Si4C3Ge (Amm2, No. 38), neutral native Ge interstitial, 48-atom supercell, elemental reference states by PET-MAD-S 1.6 (machine-learned potential) => E_f 5.89 eV
chromium iron oxide CrFeO3 (R-3, No. 148), neutral vacancy on the Cr sublattice, 40-atom supercell, elemental reference states by PBEsol (remark: doubtful) => E_f 4.29 eV
gold gallium oxide AuGaO2 (P63/mmc, No. 194), neutral vacancy on the Au sublattice, 32-atom supercell, elemental reference states by PET-OMat-S (machine-learned potential) => E_f 0.02 eV
barium magnesium zinc silicide BaMg2Zn2Si3 (P-4m2, No. 115), neutral vacancy on the Si sublattice (5-fold site), 32-atom supercell, elemental reference states by AM05 (remark: doubtful: it includes the strain energy of another functional's geometry) => E_f 1.31 eV
indium gallium arsenide InGa4As5 (Cm, No. 8), neutral In on the Ga site (site 2 of 4), 30-atom supercell, elemental reference states by PBE (remark: doubtful) => E_f 0.25 eV
B1 NaF, neutral interstitial H, 32-atom supercell, F-rich conditions by LDA (remark: doubtful: it includes the strain energy of another functional's geometry) => E_f 2.75 eV
tungsten molybdenum silicide W2MoSi6 (C222, No. 21), neutral vacancy on the W sublattice, 36-atom supercell, elemental reference states by rSCAN (remark: doubtful: it includes the strain energy of another functional's geometry) => E_f 2.48 eV
titanium tantalum niobium carbide TiTaNbC3 (P3m1, No. 156), neutral Ti on the Nb site, 24-atom supercell, elemental reference states by PET-OMat-S (machine-learned potential) => E_f -0.83 eV